DFT results

Compound; Space group; System; Functional; Remark; Result
NiPt₃; P4/mmm; -0.8% [001] uniaxial strain; PBEsol; -; "DOS within ~0.2 eV of E_F 1.500 states/eV per atom; average v_F 3.252 10⁵ m/s; electron spin polarization in an energy window around E_F -18.03 %; largest atomic spin magnetic moment 0.759 Bohr magnetons; strain-induced change in total energy 0.498 meV per atom; uniaxial normal stress (compression negative) -1.253 GPa"
AuTa₄; Fmmm; -; r2SCAN+rVV10; -; DOS within ~0.2 eV of E_F 0.897 states/eV per atom
C₄SiTa₂Ti; P3m1; -; OFR2; -; DOS within ~0.2 eV of E_F 0.477 states/eV per atom
FeInNV₂; P4/mmm; -; PBEsol+SOC; -; "DOS within ~0.2 eV of E_F 0.906 states/eV per atom; largest atomic spin magnetic moment 1.753 Bohr magnetons; maximum absolute m_orb over all atomic sites 0.078 Bohr magnetons"
NbS2; R-3m; -1% uniaxial strain along [11-20]; rVV10; -; "DOS within ~0.2 eV of E_F 0.645 states/eV per atom; average v_F 4.089 10⁵ m/s; strain-induced change in total energy 0.768 meV per atom; uniaxial normal stress (compression negative) -1.280 GPa"
Nb₂Os; P3̄m1; -; LDA; -; "DOS within ~0.2 eV of E_F 0.621 states/eV per atom; average v_F 5.762 10⁵ m/s"
CrGeIr₂; Fm3̄m; -; HSE06; -; "DOS within ~0.2 eV of E_F 0.293 states/eV per atom; electron spin polarization in an energy window around E_F 92.05 %; largest atomic spin magnetic moment 3.236 Bohr magnetons"
Ti2WCr3; P4/mmm; -; PBEsol; -; "DOS within ~0.2 eV of E_F 1.248 states/eV per atom; electron spin polarization in an energy window around E_F -13.66 %; G_VRH 69.86 GPa; isotropic Young's modulus in the Voigt–Reuss–Hill (VRH) scheme 186.3 GPa; elastic stiffness coefficient c11 340.0 GPa; elastic stiffness coefficient c12 132.4 GPa"
CdSnBi2; Fm-3m; -; r2SCAN; -; "DOS within ~0.2 eV of E_F 0.542 states/eV per atom; average v_F 9.107 10⁵ m/s"
Zn2InBi2; I4/mmm; on the lattice of Zn2InSb2; HSEsol+SOC; -; DOS within ~0.2 eV of E_F 0.298 states/eV per atom
Ge₂PtTi; Pmc2₁; +3% strain along the [010] axis, no transverse cell relaxation; r2SCAN; -; DOS within ~0.2 eV of E_F 0.537 states/eV per atom
Pt₇Sc; Fm3̄m; -; r2SCAN+rVV10; doubtful; DOS within ~0.2 eV of E_F 0.952 states/eV per atom